First-principles data

- monoclinic hafnium(IV) oxide (P2₁/c, #14), substitutional Nb impurity at the Hf site, in its lowest form at each charge: DD-r²SCAN (remark: the supercell may bias an open shell's anisotropy; not checked against measurements) slope of the formation energy with tensile biaxial strain in the (001) plane (charge 0) 38 meV/%, slope of the formation energy with tensile strain under uniaxial stress along [100] (charge 0) 6 meV/%
- Ru(0001), with a quarter layer of O in hcp hollows (2×2), F atom (bonded to S, and to Ru of the surface; one of 2 alike) of intact adsorbed SF4, coverage 0.99 per nm²: PBEsol ΔSCF on r²SCAN+rVV10 geometries (remark: its lab check passed, but had no case like this; at best metastable, as a reacted form is lower; a bond of the surface opens) core-level F 1s binding energy (from the Fermi level, calibrated to one measured line) 683.93 eV
- amorphous SiO₂ with 2.1 OSiMe3 and 2.1 OH groups per nm², one impact of a neutral 25 eV Ar atom, incident along the normal, aimed at a point 0.1 Å from the highest Si atom, on a line that passes 1.55 Å from H 1.8 Å above the top and 1.67 Å from H 1.9 Å above the top, slab at 0 K: r²SCAN molecular dynamics (remark: one trajectory, not a mean; a learned potential made the glass) greatest depth of the Ar (below the host's highest atom, negative above it) -1.31 Å, closest approach of the projectile to any C atom 2.13 Å, closest approach of the projectile to any H atom 1.94 Å, closest approach of the projectile to any O atom 3.06 Å, closest approach of the projectile to any Si atom 1.56 Å
- α-Al2O3 (R-3c), Ta on Al's site, charge -1, spin 3/2, about C3 symmetry, nucleus: Ta with 6 O at 2.11 to 2.16 Å, part of the defect and with the most spin: HSE (remark: transition-metal guests' couplings missed their lab check; the orbital term is left out, and may be large; the isotropic part lacks core polarization; in a test radical the isotropic part was over 25% off the all-electron value) axial ¹⁸¹Ta hyperfine coupling b (A∥ = a + 2b) -0.34 MHz